Simulation summary

| formula | space group | theory | result |
|---|---|---|---|
| CrMgO3 | No. 62 | r2SCAN+U | mean Bader charge (Mg) 1.77 e; mean Bader charge (Cr) 2.07 e; mean Bader charge (O) -1.28 e |
| IrRh2Mn | No. 123 | r²SCAN | mean Bader charge (Mn) 0.96 e; mean Bader charge (Rh) -0.22 e; mean Bader charge (Ir) -0.53 e |
| SiAsSe3 | R-3 | r2SCAN+rVV10 | mean Bader charge (Si) 1.63 e; mean Bader charge (As) 0.61 e; mean Bader charge (Se) -0.75 e |
| La4PS3 | No. 139 | r2SCAN+rVV10 | mean Bader charge (La) 1.62 e; mean Bader charge (P) -1.88 e; mean Bader charge (S) -1.53 e |
| Cu2Nb3Ti2 | No. 12 | r²SCAN | mean Bader charge (Ti) 1.04 e; mean Bader charge (Nb) -0.10 e; mean Bader charge (Cu) -0.90 e |
| RhYSi2 | No. 63 | r²SCAN | mean Bader charge (Y) 1.74 e; mean Bader charge (Rh) -1.73 e; mean Bader charge (Si) 0.00 e |
| LaErTe3 | Cmcm | r2SCAN+rVV10 | mean Bader charge (La) 1.74 e; mean Bader charge (Er) 1.77 e; mean Bader charge (Te) -1.17 e |
| Al2Au3Mg2 | No. 12 | r²SCAN | mean Bader charge (Mg) 1.61 e; mean Bader charge (Au) -2.21 e; mean Bader charge (Al) 1.71 e |
| PdIr2Mg8 | No. 71 | r²SCAN | mean Bader charge (Mg) 1.49 e; mean Bader charge (Ir) -4.24 e; mean Bader charge (Pd) -3.48 e |
| Pd2PtZn3 | P4/mmm | r²SCAN | mean Bader charge (Pd) -0.46 e; mean Bader charge (Pt) -0.69 e; mean Bader charge (Zn) 0.54 e |
| ZrBaSe3 | No. 221 | r2SCAN+rVV10 | mean Bader charge (Ba) 1.56 e; mean Bader charge (Zr) 2.06 e; mean Bader charge (Se) -1.21 e |
| Pt5MnTi4 | No. 47 | r²SCAN | mean Bader charge (Ti) 1.43 e; mean Bader charge (Mn) 0.83 e; mean Bader charge (Pt) -1.31 e |